Simulation summary

PBEsol on HSE06 geometries gives a tungsten-for-aluminum substitution in aluminum nitride (charge 0, spin 3/2, about Cs symmetry, nucleus: W with 4 N at 2.00 to 2.18 Å, part of the defect and with the most spin) (remark: transition-metal guests' couplings missed their lab check; the ground state is unsure; the orbital term is left out, and may be large; the isotropic part lacks core polarization) an axial hyperfine parameter b for ¹⁸³W (with A∥ = a + 2b) of 17.9 MHz. DD-PBE0 on HSE06 geometries gives interstitial W in zinc-blende SiGe (space group F-43m) (an ordered alloy, charge +1, spin 1/2, about C3v symmetry, nucleus: W with 4 Si at 2.44 to 2.52 Å and 6 Ge at 2.79 to 2.87 Å, part of the defect and with the most spin) (remark: transition-metal guests' couplings missed their lab check; sensitive to the k-mesh; rough, as it's sensitive to the k-mesh; the orbital term is left out, and may be large; the isotropic part lacks core polarization) an axial hyperfine parameter b for ¹⁸³W (with A∥ = a + 2b) of 6.82 MHz. DD-PBE0 on HSE06 geometries gives Mg on Hf's site next to W on Hf's site in monoclinic HfO2 (space group P21/c) (charge +1, spin 1/2, about C1 symmetry, nucleus: W with 7 O at 1.80 to 2.24 Å, part of the defect, 3.7 Å from the atom with the most spin) (remark: transition-metal guests' couplings missed their lab check; this charge is never the stable one; the isotropic part lacks core polarization) an axial hyperfine parameter b for ¹⁸³W (with A∥ = a + 2b) of 0.03 MHz. r2SCAN on HSE06 geometries gives a tungsten-for-hafnium substitution next to an yttrium-for-hafnium substitution in ordered Hf0.5Zr0.5O2 (space group Pc, No. 7) (polar orthorhombic phase, Hf and Zr in alternate (001) planes, charge -1, spin 1, about C1 symmetry, nucleus: W with 7 O at 2.03 to 2.29 Å, part of the defect and with the most spin) (remark: transition-metal guests' couplings missed their lab check; the orbital term is left out, and may be large; the isotropic part lacks core polarization; in a test radical the isotropic part was over 25% off the all-electron value) an axial hyperfine parameter b for ¹⁸³W (with A∥ = a + 2b) of 8.11 MHz.